Simulation summary

r2SCAN gives an O atom (bonded to 2 In and 2 Zn; 2.95 Å from the defect) at interstitial H (charge +1; as a hydroxyl; nearest metals Zn at 2.5 Å, Zn at 2.6 Å, Ga at 2.7 Å, In at 2.7 Å and In at 2.9 Å) in amorphous In-Ga-Zn oxide (In:Ga:Zn = 2:2:1) (remark: such values missed their lab check; a learned potential made the glass) a C_Q (e²qQ/h) of ¹⁷O of -2.92 MHz and a quadrupolar asymmetry of 0.83.

r²SCAN+rVV10 gives the reaction Al-O + HF → Al-F + H-O of one molecule with one Al-O bond in a-Al2SiO5 (one 1.72 Å bond chosen for a low-energy saddle point, first coordination shell 4 O around the attacked Al and 1 Si + 1 Al around the leaving O, whose bond angle is 121°) (remark: a learned potential made the glass; other bonds change too; the attacked bond doesn't fully break) a ZPE correction to the reaction energy (from the gas-phase molecule and pristine glass) of 0.08 eV.

PBEsol (partly with r²SCAN force constants) + T-matrix and Boltzmann transport predicts that Li on the Hf site in monoclinic HfO2 in No. 14 (charge state -3, free-carrier scattering neglected, defect concentration 1 × 10²⁰ cm⁻³) (remark: the same calculation in r2SCAN missed its lab check on dopants that give free carriers; the defect's scattering is probably a little low; the host's anharmonic force constants fit less well than usual; rough, as an atom is too loosely held to be harmonic) has a mean phonon scattering rate at 1.5 THz due solely to defect-induced IFC changes of 65 ns⁻¹, a mean phonon scattering rate at 2 THz due solely to defect-induced IFC changes of 68 ns⁻¹, a mean phonon scattering rate at 3 THz due solely to defect-induced IFC changes of 92 ns⁻¹, a mean phonon scattering rate at 4 THz due solely to defect-induced IFC changes of 88 ns⁻¹, a mean phonon scattering rate at 6 THz due solely to defect-induced IFC changes of 110 ns⁻¹ and a mean phonon scattering rate at 8 THz due solely to defect-induced IFC changes of 110 ns⁻¹.

r2SCAN gives H_i in amorphous InGaZnO4 with a low mass density of 5.24 g/cm³ (site mean, EF set to the CBM, μ = ½E(H2)) (remark: a learned potential made the glass; not checked against measurements) a ΔEf (charge +1) of -0.81 eV and a defect formation energy for q = -1, with only the hydride counted at q = -1 of 1.01 eV.